compound	case	method	remark	ionization potential [eV]
ScGe2SbS5	sheet, uniaxial Δa/a_0 = +2%, with a the shortest lattice vector	LDA	doubtful	6.71